DFT results

| crystal | space group | functional | energy of mixing ΔE_mix (reference states: In4Sb3N and Al4Sb3N, both in space group P-43m) [meV atom⁻¹] |
|---|---|---|---|
| Al2In2Sb3N | Cmm2 | rev-vdW-DF2 | -20.24 |